1. GaAl2(PO4)3 in C2, holes: r²SCAN + spin-orbit coupling (remark: The holes are so heavy that they may hop rather than move in bands, which the calculation assumes) peak thermoelectric power factor per relaxation time at 300 K 9.8 ×10¹⁰ W/(m K² s), peak thermoelectric power factor per relaxation time at 600 K 10 ×10¹⁰ W/(m K² s), peak thermoelectric power factor per relaxation time at 900 K 10 ×10¹⁰ W/(m K² s)
2. tetragonal cesium octafluororhenate(VII) in P4/nmm, hole carriers: HSE06 + spin-orbit coupling (remark: The holes are so heavy that they may hop rather than move in bands, which the calculation assumes) peak thermoelectric power factor per relaxation time at 300 K 2.4 ×10¹⁰ W/(m K² s), peak thermoelectric power factor per relaxation time at 600 K 1.5 ×10¹⁰ W/(m K² s), peak thermoelectric power factor per relaxation time at 900 K 1.3 ×10¹⁰ W/(m K² s)
3. tetragonal copper magnesium tin selenide in P4̄2m, hole carriers: HSE06 + spin-orbit coupling peak thermoelectric power factor per relaxation time at 300 K 11 ×10¹⁰ W/(m K² s), peak thermoelectric power factor per relaxation time at 600 K 37 ×10¹⁰ W/(m K² s), peak thermoelectric power factor per relaxation time at 900 K 67 ×10¹⁰ W/(m K² s)
4. orthorhombic zirconium(IV) nitride in Pnma, hole carriers: HSE06 + spin-orbit coupling maximum S²σ/τ at 600 K for abs(S) ≥ 100 μV/K 12 ×10¹⁰ W/(m K² s)
5. triclinic PdTeI₂ in P1̄, hole carriers: HSE06 + spin-orbit coupling maximum S²σ/τ at 300 K for abs(S) ≥ 100 μV/K 8.3 ×10¹⁰ W/(m K² s)
6. trigonal TiMo₂Se₄S₂ in P3m1, n-type conduction: r²SCAN + spin-orbit coupling (remark: The undoped crystal's own electrons and holes change the coefficient by 10 μV/K or more up to 10²¹ per cm³ at 300 K, up to 10²¹ at 600 K and up to 10²¹ at 900 K, and the second set's often at heavier doping and lower temperature too. Those values, of which some even have their sign reversed, hang on the overlap, and on giving electrons and holes the same relaxation time. r2SCAN can close a real gap. HSE06 gives these bands a gap of 0.05 eV) peak thermoelectric power factor per relaxation time at 300 K 5.1 ×10¹⁰ W/(m K² s), peak thermoelectric power factor per relaxation time at 600 K 5.9 ×10¹⁰ W/(m K² s), peak thermoelectric power factor per relaxation time at 900 K 1.4 ×10¹⁰ W/(m K² s)
7. Y2Mo3O12 in Pba2, electrons: r²SCAN + spin-orbit coupling peak thermoelectric power factor per relaxation time at 900 K 7.3 ×10¹⁰ W/(m K² s)
8. rhombohedral CdIn₄As₄S in R3m, hole carriers: r²SCAN + spin-orbit coupling (remark: The undoped crystal's own electrons and holes change the coefficient by 10 μV/K or more up to 10¹⁸ per cm³ at 300 K, up to 10¹⁹ at 600 K and up to 10²⁰ at 900 K, and the second set's often at heavier doping and lower temperature too. Those values, of which some even have their sign reversed, hang on the gap, and on giving electrons and holes the same relaxation time. r2SCAN usually makes a gap too narrow. HSE06 gives these bands a gap of 0.39 eV) peak thermoelectric power factor per relaxation time at 900 K 21 ×10¹⁰ W/(m K² s)
9. Bi3O2S3 in I4/mmm, electrons: HSE06 + spin-orbit coupling peak thermoelectric power factor per relaxation time at 300 K 9.0 ×10¹⁰ W/(m K² s), peak thermoelectric power factor per relaxation time at 600 K 18 ×10¹⁰ W/(m K² s), peak thermoelectric power factor per relaxation time at 900 K 25 ×10¹⁰ W/(m K² s)
10. orthorhombic iridium disulfide in Pnma, n-type conduction: r²SCAN + spin-orbit coupling (remark: The undoped crystal's own electrons and holes change the coefficient by 10 μV/K or more up to 10¹⁹ per cm³ at 600 K and up to 10²⁰ at 900 K, and the second set's often at heavier doping and lower temperature too. Those values, of which some even have their sign reversed, hang on the gap, and on giving electrons and holes the same relaxation time. r2SCAN usually makes a gap too narrow. HSE06 gives these bands a gap of 1.11 eV) peak thermoelectric power factor per relaxation time at 300 K 9.3 ×10¹⁰ W/(m K² s), peak thermoelectric power factor per relaxation time at 600 K 21 ×10¹⁰ W/(m K² s), peak thermoelectric power factor per relaxation time at 900 K 28 ×10¹⁰ W/(m K² s)
11. K2NiF4-type barium orthostannate, hole carriers: HSE06 + spin-orbit coupling peak thermoelectric power factor per relaxation time at 300 K 26 ×10¹⁰ W/(m K² s), peak thermoelectric power factor per relaxation time at 600 K 41 ×10¹⁰ W/(m K² s), peak thermoelectric power factor per relaxation time at 900 K 47 ×10¹⁰ W/(m K² s)
12. rhombohedral cadmium zinc telluride Cd₄ZnTe₅ in R3m, n-type conduction: r²SCAN + spin-orbit coupling peak thermoelectric power factor per relaxation time at 300 K 1.2 ×10¹⁰ W/(m K² s), peak thermoelectric power factor per relaxation time at 600 K 3.2 ×10¹⁰ W/(m K² s), peak thermoelectric power factor per relaxation time at 900 K 5.7 ×10¹⁰ W/(m K² s)
13. orthorhombic hafnium carbodiimide in Pbcn, n-type conduction: HSE06 + spin-orbit coupling peak thermoelectric power factor per relaxation time at 900 K 34 ×10¹⁰ W/(m K² s)
14. LaPdSbO6 in P-31c, electrons: HSE06 + spin-orbit coupling peak thermoelectric power factor per relaxation time at 900 K 32 ×10¹⁰ W/(m K² s)
15. Bi3InSe6 in R3m, holes: r²SCAN + spin-orbit coupling (remark: The undoped crystal's own electrons and holes change the coefficient by 10 μV/K or more up to 10¹⁸ per cm³ at 300 K, up to 10¹⁹ at 600 K and up to 10²⁰ at 900 K, and the second set's often at heavier doping and lower temperature too. Those values, of which some even have their sign reversed, hang on the gap, and on giving electrons and holes the same relaxation time. r2SCAN usually makes a gap too narrow. HSE06 gives these bands a gap of 0.29 eV) peak thermoelectric power factor per relaxation time at 900 K 31 ×10¹⁰ W/(m K² s)
16. rhombohedral Ge₃As₂Se₆ in R3̄m, n-type conduction: r²SCAN + spin-orbit coupling (remark: The undoped crystal's own electrons and holes change the coefficient by 10 μV/K or more up to 10¹⁹ per cm³ at 600 K and up to 10²⁰ at 900 K, and the second set's often at heavier doping and lower temperature too. Those values, of which some even have their sign reversed, hang on the gap, and on giving electrons and holes the same relaxation time. r2SCAN usually makes a gap too narrow. HSE06 gives these bands a gap of 0.54 eV) peak thermoelectric power factor per relaxation time at 300 K 14 ×10¹⁰ W/(m K² s), peak thermoelectric power factor per relaxation time at 600 K 45 ×10¹⁰ W/(m K² s), peak thermoelectric power factor per relaxation time at 900 K 75 ×10¹⁰ W/(m K² s)